Q: What does PBEsol ΔSCF on r2SCAN geometries give for Ga on Al's site next to S on N's site in wurtzite AlN (space group P63mc) (charge +1, atom: S with 3 Al at 2.20 to 2.26 Å and 1 Ga at 2.23 Å, part of the defect) (remark: such values missed their lab check, which had only other elements)?
A: The core-level S 2p binding-energy shift (relative to S on N's site at charge +1) is 0.00 eV.